{"formula": "zincblende SiC", "case": "interstitial gold, q = +1, no scattering by free electrons or holes", "xc": "r²SCAN + T-matrix and Boltzmann transport", "remark": "this method missed its lab check on dopants that give free carriers; the defect's scattering is probably a little low", "lattice heat conductivity for 1 × 10¹⁷ defects per cubic centimetre at 300 K [W/mK]": 499, "phonon thermal conductivity at 300 K and a defect density of 1 × 10¹⁸ cm⁻³ [W/mK]": 469, "phonon thermal conductivity at 300 K and a defect density of 1 × 10¹⁹ cm⁻³ [W/mK]": 340, "lattice thermal conductivity (LTC) with 1 × 10^20 defects/cm^3 at T = 300 K [W/mK]": 130}